DFT results

When GaAs (F-43m) with Ti replacing 3.12% of the Ga atoms (6.9×10²⁰ cm⁻³) (periodic doping, neutral charge state, lattice vectors held at pristine r2SCAN values, -42m symmetry at the dopant, SOC off) is calculated with LAK on r2SCAN geometries (remark: not checked against measurements; another form is close in energy, and other methods may prefer it), the energy separation of the L valley from the lowest conduction band minimum in the undoped crystal is 0.269 eV and the doping-induced shift of the L valley relative to the conduction band edge is -0.032 eV. When heavily oxygen-doped GaSb (F-43m, 1.1×10²¹ dopant atoms/cm³ on 6.25% of the antimony sites) (neutral-dopant supercell, cell held at the pristine r2SCAN+rVV10 lattice, point symmetry 3m at the site, spin-orbit coupling omitted) is calculated with LAK on r2SCAN geometries (remark: not checked against measurements; another form is close in energy, and other methods may prefer it; its carriers are neither clearly free nor bound), the energy separation of the L valley from the lowest conduction band minimum in the undoped crystal is 0.132 eV and the energy above the CBM of the electron valley 0.81 of the way from the zone center to X, without doping is 0.467 eV. We ran LAK on r2SCAN geometries on SiGe (F-43m) with Be on 3.12% of the Ge sites (7.3×10²⁰ cm⁻³) (ordered alloy, periodic array of neutral dopants, at the undoped r2SCAN lattice, no spin-orbit coupling) (remark: not checked against measurements) and found that its energy separation of the L valley from the lowest conduction band minimum in the undoped crystal is 0.451 eV and its doping-induced shift of the L valley relative to the conduction band edge is 0.012 eV.